Computed values

Ta2Te3 (P21/m) | r2SCAN+D3(BJ) | density of states within about 0.2 eV of the Fermi level: 0.348 states/eV per atom
BaFeP (P4/nmm, No. 129), (100) surface, 13.3 Å thick film | r2SCAN | density of states within about 0.2 eV of the Fermi level: 0.790 states/eV per atom
SrAg5In, (100) thin film, with a thickness of about 7 Å | HSEsol+SOC | density of states within about 0.2 eV of the Fermi level: 0.292 states/eV per atom
In2SbSe (P4/mmm), (110) surface, 8.9 Å film | BEEF-vdW (remark: doubtful) | density of states within about 0.2 eV of the Fermi level: 0.263 states/eV per atom
MgHfBi, (100) thin film, ~11 Å slab cut parallel to {110} of the tetragonal parent structure, with Cd occupying the outermost Mg sites | HISS | density of states within about 0.2 eV of the Fermi level: 0.306 states/eV per atom
TiRh2Al3, (110) thin film, thickness ≈ 8 Å, indices referred to the ordered cell, Cu substituted for the outermost Al | PBEsol | density of states within about 0.2 eV of the Fermi level: 0.897 states/eV per atom
H2CoO2 (P-3m1), sheet, 1 layer | r2SCAN+rVV10 | density of states within about 0.2 eV of the Fermi level: 0.982 states/eV per atom | spin polarisation near the Fermi level: -100 % | largest spin moment on one atom: 2.708 μB
BaPt2GeBi (P21/m, No. 11), (010) surface, 7.0 Å thick film | HSE06 | density of states within about 0.2 eV of the Fermi level: 0.444 states/eV per atom
Zr8Au (I4/mmm, No. 139), (110) surface, 13.5 Å thick film | HISS | density of states within about 0.2 eV of the Fermi level: 1.025 states/eV per atom
Mg2Sc3Pd4, (0001) film, about 9 Å thick (on the ordered crystal's own axes), with Zr for the outermost Sc | SOGGA | density of states within about 0.2 eV of the Fermi level: 0.923 states/eV per atom
Pd3S2 (R32, No. 155), (10-11) surface, 17.5 Å thick film | PBEsol | density of states within about 0.2 eV of the Fermi level: 0.381 states/eV per atom
Sc5FeZn4 (P4/mmm, No. 123), (110) surface, 6.8 Å thick film | r2SCAN | density of states within about 0.2 eV of the Fermi level: 0.854 states/eV per atom | largest spin moment on one atom: 2.720 μB
Sc3NiZn2 (P4/mmm, No. 123), (110) surface, 9.1 Å thick film | BEEF-vdW | density of states within about 0.2 eV of the Fermi level: 0.931 states/eV per atom
SrCu3 (R-3m, No. 166), (11-20) surface, 8.3 Å thick film | r2SCAN | density of states within about 0.2 eV of the Fermi level: 0.380 states/eV per atom
ZrRhAs (Pnma, No. 62), (010) surface, 7.8 Å thick film | MS-B86bl | density of states within about 0.2 eV of the Fermi level: 0.552 states/eV per atom
TiF (R-3m), sheet, 4 layers | MS-PBEl | density of states within about 0.2 eV of the Fermi level: 0.325 states/eV per atom
LaPdGaAl2, (100) thin film, ~9 Å slab cut parallel to {100} of the tetragonal parent structure, with Si occupying the outermost Al sites | BEEF-vdW | density of states within about 0.2 eV of the Fermi level: 0.541 states/eV per atom
AgInSeTe (R3m, No. 160) | BEEF-vdW | density of states within about 0.2 eV of the Fermi level: 0.276 states/eV per atom | mean Fermi velocity: 3.106 10⁵ m/s
BaCaZn, (110) thin film, with a thickness of about 11 Å | PBEsol | density of states within about 0.2 eV of the Fermi level: 1.103 states/eV per atom
V8Co (I4/mmm, No. 139), (110) surface, 12.3 Å thick film | r2SCAN | density of states within about 0.2 eV of the Fermi level: 1.087 states/eV per atom
TaMo2Si6 (C2/m) | HSE06 | density of states within about 0.2 eV of the Fermi level: 0.244 states/eV per atom
Au2Zn3 (Fdd2, No. 43), (100) surface, 4.6 Å thick film | r2SCAN+D4 | density of states within about 0.2 eV of the Fermi level: 0.357 states/eV per atom
Rh5In6 (Immm, No. 71), (001) surface, 6.8 Å thick film | r2SCAN+SOC | density of states within about 0.2 eV of the Fermi level: 0.446 states/eV per atom
LaSc2Ga2 (I4/mmm, No. 139), (100) surface, 6.6 Å thick film | LDA | density of states within about 0.2 eV of the Fermi level: 1.512 states/eV per atom